Q: What does rev-vdW-DF2 give for MoBr on Si-terminated Mo3Si(110) with 14.8 preadsorbed Si atoms per nm² (1.35 nm² surface supercell) (remark: this method missed its lab check on clean surfaces; the surface itself rearranges; the layer has a lower arrangement that the search missed)?
A: The formation energy relative to Mo(s), HBr(g) and H2(g) is -1.36 eV and the E_ads − E_ads(clean surface), positive if weaker is -0.44 eV.

Task: estimate the r²SCAN+rVV10 + harmonic transition-state theory result for an O dangling bond (backed by three Hf) near the interface of amorphous HfO2 on monolayer MoS2 (1.4 Å into the amorphous HfO2 from interface 2, total charge 0, reaction: O-H + H′2 → O-H′ + HH′) (remark: one path at one site in one model; more than one step, with one saddle converged; only H's modes are counted; no tunnelling; not checked against measurements).
Answer: ratio of forward rate constants for H and D, k_f(H)/k_f(D), at 125 °C 2.4, ratio of forward rate constants for H and D, k_f(H)/k_f(D), at 400 °C 2.2, KIE (k_H/k_D) of the reverse reaction at 125 °C 2.4 and KIE (k_H/k_D) of the reverse reaction at 400 °C 2.2

Task: estimate the ωB97M-V/SMD//B3LYP-D4 result for the wet-etch step in which aqueous OH⁻ breaks the Si-Ge bond of the SiGe cluster model SiH2(GeH3)-GeH3 (no additional explicit waters, 1 M etchant, associative pathway) (remark: this method missed its lab check; the change with temperature is unreliable; with so few waters the barrier may be far off; ωB97M-V's barriers for Ge and SiGe are far above those from measured etch rates).
Answer: effective activation Gibbs energy at 80 °C (maximum rise above the lowest preceding minimum, reactants included) 32.6 kJ/mol and log10(k_Eyring/s⁻¹) per bond at 80 °C with 1 mol/L etchant 8.0

Q: What does ωB97M-V/SMD//B3LYP-D4 give for hydrolytic cleavage of the Si-O linkage of Si(CH2OH)(OH)2-OSiH3 by water, assisted by H3PO4(aq) (cluster model, low-k film or silane monolayer) (plus 3 explicit H2O, etchant conc. 1 M, proceeding associatively) (remark: this method missed its lab check; in ωB97M-V/SMD it lies below a neighboring minimum, so is no barrier from that side; a structure keeps a stray imaginary mode)?
A: The Gibbs free energy difference ΔG at 25 °C of transition state 1 (Si-O formation accompanied by H transfer) with respect to the sum of the isolated reactants is 69.0 kJ/mol.

Q: What does r²SCAN give for an As vacancy near the pseudomorphic In0.5Ga0.5As/InP(001) interface (at a depth of 3.7 Å in the In0.5Ga0.5As from interface 1, with 2 Ga + 2 In as nearest neighbors) (remark: one site in one model; one charge is only metastable; the defect moves or rebonds away from this site; not converged with the cell's size; the same calculation in HSE06 missed its lab check)?
A: The -1/-3 CTL relative to the In0.5Ga0.5As VBM is 0.80 eV and the -2/-3 CTL relative to the In0.5Ga0.5As VBM is 0.72 eV.

Task: estimate the rev-vdW-DF2 result for an ordered monolayer of the alcohol C18H38O (R-OH → RO* + ½ H2, R = octadecyl) on bare RuAl(110) (remark: not checked against measurements; r2SCAN+rVV10's magnetism here may be an artefact; a small difference, which magnifies errors).
Answer: reaction energy ΔE_r per molecule inserted into the monolayer (from 3.19 to 3.99 molecules/nm², negative if downhill) -2.9 eV and reaction energy ΔE_r per molecule inserted into the monolayer (from 3.99 to 5.32 molecules/nm², negative if downhill) -2.3 eV

Q: What does r²SCAN-D4//ωB97X-D3(BJ) give for the gas-phase dissociative electron attachment e⁻ + TaO(OH)(OtBu)2 → TaO(OH)(OtBu) + OtBu⁻ (remark: not checked against measurements)?
A: The 0 K thermochemical threshold energy is 3.33 eV.

Q: What does r²SCAN give for an In atom (bonded to 6 O; 3.10 Å from the defect) at interstitial H (charge -1; as a hydroxyl; nearest metals Ga at 2.3 Å, Ga at 2.4 Å, In at 2.8 Å, In at 3.0 Å and In at 3.1 Å) in amorphous ternary oxide containing indium and gallium in a mole ratio of 3 to 1 (remark: not checked against measurements; a learned potential made the glass; it may ionize in a larger cell; metals trap two of the electrons, and in HSE06 such forms are almost never as stable as charge +1; without the cell's charged background, about 0.2 eV higher per unit of positive charge; with the core hole its sign may differ)?
A: The initial-state In 1s core-level binding energy shift relative to the In average in the defect-free film is -0.05 eV and the defect-induced initial-state shift in the In 1s binding energy of the same atom is 0.18 eV.

Q: What does PBEsol on HSE06 geometries give for the point defect Te_O in monoclinic HfO2 (charge -1, spin 1/2, on the O site with 3 Hf at a mean 2.08 Å, about C1 symmetry, nucleus: O with 4 Hf at 2.10 to 2.27 Å, 2.1 Å from the atom with the most spin)?
A: The ¹⁷O isotropic hyperfine coupling constant is 2.33 MHz, the ¹⁷O anisotropic hfi parameter (A∥ − a)/2 is -5.90 MHz, the quadrupolar coupling constant χ of oxygen-17 is -0.44 MHz and the Voronoi spin population of the atom is 0.071 electrons.

Q: What does HSE give for the complex formed by a C-on-Si antisite and a vanadium-on-Si substitution in 4H-SiC (ground-state configuration in each charge state) (remark: its two charges lie on unlike sites or axes; not checked against measurements)?
A: The CTL (+1/0) referenced to the valence band edge, cell volume changed hydrostatically by -1.5% is 0.942 eV, the CTL (+1/0) referenced to the valence band edge, cell volume changed hydrostatically by +1.5% is 0.873 eV, the Fermi level above E_V at which the stable charge state changes between +1 and 0, with -2% biaxial strain in the (001) plane is 1.016 eV, the Fermi level above E_V at which the stable charge state changes between +1 and 0, with +2% biaxial strain in the (001) plane is 0.653 eV, the thermodynamic transition level (+1/0) relative to the valence band maximum, uniaxial stress along [100] giving -1% strain, energetically preferred orientation is 0.857 eV and the thermodynamic transition level (+1/0) relative to the valence band maximum, uniaxial stress along [100] giving +1% strain, energetically preferred orientation is 0.806 eV.

Q: What does PBEsol + transition-state theory with r²SCAN vibrations give for the Si surface vacancy on C11b MoSi2(103) with Mo/Si termination (ideal bulk-truncated surface) (remark: the same calculation in r2SCAN missed its lab check on pure metals' adatoms; this ideal face wouldn't be stable in equilibrium)?
A: The log₁₀(D_⊥ / cm² s⁻¹) of the defect at 300 °C, perpendicular to [010] is -17.7.

Q: What does RPBE//rev-vdW-DF2 give for SiH2CH3 adsorbed at 0.7 iPr-DAD nm⁻² precoverage on the Si-terminated CoSi2(111) surface (1.49 nm² cell, iPr-dad: 1,4-diisopropyl-1,4-diazabutadiene) (remark: the same calculation in rev-vdW-DF2 missed its lab check on clean surfaces)?
A: The formation energy referenced to gas-phase CH4, SiH4 and H2 is 0.06 eV.

Q: What does HSE give for the Y_Hf–H_i complex in ZrHfO4 [Pc] (polar orthorhombic phase, Hf and Zr in alternate (001) planes, charge -1, spin 1/2, about C1 symmetry, nucleus: O with 1 Hf at 2.10 Å, 2 Zr at 2.13 to 2.20 Å and 1 Y at 2.38 Å, 2.2 Å from the atom with the most spin) (remark: this charge is never the stable one)?
A: The p-orbital spin population in the atom's PAW sphere is 0.019 electrons.

Q: What does DD-r²SCAN give for the Hf_Si–Mg_Si complex in beta-Si3N4 [P63/m] (spin-polarized, total moment 1 μB at charge state +1 and 0 μB at charge state 0, not the lowest-energy structure but a metastable one at charge state 0)?
A: The configuration coordinate displacement ΔQ for the +1/0 transition is 1.25 amu^½ Å and the largest single-atom relaxation between charge states +1 and 0 is 0.14 Å.

Q: What does r²SCAN give for the B_Si–P_Si complex in low quartz (SiO2) (spin-polarized, total moment 0 μB at charge state 0 and 1 μB at charge state -1, not the lowest-energy structure but a metastable one at charge state 0) (remark: one charge is never the lowest (negative U); such barriers missed their lab check, and real ones can be far lower)?
A: The classical hole capture barrier at charge -1 from the configuration coordinate diagram is 1.65 eV.

Task: estimate the r²SCAN+rVV10 result for a C atom (in C5H2F6O2; bonded to H and 2 C) of reacted hexafluoroacetylacetone (enol) (inserted into a surface Si-Si bond) on F-terminated Si(100)-(2×1) (one F per dimer atom) (θ = 0.85 nm⁻²) (remark: other products may be lower).
Answer: C–H bond length 1.08 Å, shortest C–C bond length 1.34 Å, longest C–C bond length 1.50 Å and height along the surface normal, measured from the adsorbate-free slab's topmost heavy atom 1.0 Å

Task: estimate the RPBE//rev-vdW-DF2 result for the reaction cyclo[CCH2CH2CHCHCHCH2CH]* + O* → cyclo[CCH2CH2CCHCH2CHCH]* + OH* on Ir(100) (remark: not checked against measurements).
Answer: reaction energy with each species adsorbed separately -0.15 eV

Task: estimate the r²SCAN+rVV10 result for Zr adatom on free-standing N-doped monovacancy graphene, with the 3 atoms around the C vacancy replaced by N (at the site of strongest binding).
Answer: vertical distance from the sheet midplane 1.27 Å, q_Bader(Zr) 1.93 e, shortest Zr–N distance d_min 2.07 Å and shortest Zr–C distance d_min 2.34 Å

Task: estimate the r²SCAN ΔSCF result for an O atom (bonded to 3 Hf at 1.99 to 2.04 Å; 2.5 Å from the defect's centre; 4.7 Å into the amorphous HfO2 from the electrode's outer plane) at an O vacancy (3.8 Å into the amorphous HfO2 from the electrode's outer plane) in a stack of amorphous HfO2 layer between (001)-oriented Ti3AlC electrodes (remark: atoms' shifts narrowly missed their lab check; one small model of the interface; the stack's own moments are left out; the oxide's binding energies are probably too high).
Answer: O 1s XPS peak position in binding energy (E_F = 0, calibrated to one measured peak) 531.19 eV

Q: What does PBEsol ΔSCF on r²SCAN geometries give for Si on Hf's site next to a vacancy of O in HfSiO4 [I41/amd] (charge 0, atom: Si with 5 O at 1.71 to 1.92 Å and 1 Si at 2.54 Å, part of the defect) (remark: such values missed their lab check; the frozen core may make Si's shifts 10 to 20% too large)?
A: The E_B(Si 2p) − E_B(Si 2p, perfect crystal) is 1.89 eV.

Q: What does ωB97M-V/SMD//B3LYP-D4 give for INT2 for cleavage of the Ta-O bond of the Ta2O5 model cluster TaO(OH)2-OTaO(OH)2 by F⁻ in aqueous solution (6 further explicit waters, etchant at 1 mol/L, a path on which the metal first binds the new group; at this point: with the bond whole and a new group other than water on the metal)?
A: The Ta-O Wiberg bond order (bond to the leaving group) is 0.28, the charge of the central Ta in Knizia's intrinsic atomic orbital scheme is 1.93 e, the IAO charge q(O) of the leaving atom is -0.83 e and the Wiberg bond order of the new Ta–F bond is 0.53.

Task: estimate the HSE result for the Be_Ga–H_i complex in zinc-blende GaSb (ground-state configuration in each charge state) (remark: not checked against measurements).
Answer: lowest principal elastic dipole moment at charge 0 (positive sign: defect expands the lattice) -1.5 eV, intermediate eigenvalue of the elastic dipole tensor in charge state 0 (positive for lattice expansion) -1.5 eV and highest principal component of the elastic dipole tensor, P_max (charge state 0, positive for expansion of the host) 0.9 eV

Task: estimate the B3LYP-D4/C-PCM result for the second intermediate in the aqueous cleavage of the Si-Si bond of SiH2F-SiH3 (a cluster model of silicon) by F⁻ with NH4⁺ (3 further explicit waters, etchant at 1 mol/L, its parts already together, associative path; at this point: with the bond broken and a new group on the center).
Answer: Si–Si distance to the leaving group 4.454 Å, length of the new Si-O bond 1.918 Å and ∠(new ligand–central atom–leaving group) 39 deg

Task: estimate the RPBE//r²SCAN+rVV10 result for the etch step (*Ge)2(*SiH)Ge• + HBr(g) → (*Ge)2(*SiH)GeBr + H(g) (the dangling bond taking Br from HBr) on Si0.5Ge0.5(100)-(2×1):H (one H per dimer atom) (1.22 nm² supercell) (remark: not checked against measurements; one random arrangement of the alloy).
Answer: E_ads = E(surface + reactant) − E(surface) − E(reactant) -0.01 eV, overall reaction energy (isolated reactants to isolated products) 0.88 eV, reaction energy from separated reactants to adsorbed products 0.87 eV and desorption energy of the gas-phase product 0.01 eV